formula; symmetry; theory; theoretical density [g/cm^3]; energy relative to competing phases [meV per atom]; cohesive energy Ec [eV atom⁻¹]; experimental value
BaSr3Mn2Ti2O12; P63/mmc; DFT-r2SCAN; 5.53; 7; 5.90; -
HgBrCl; Pnma; r²SCAN+rVV10; 6.06; 9; 1.86; HgBrCl (phase not stated): density 5.72 g/cm³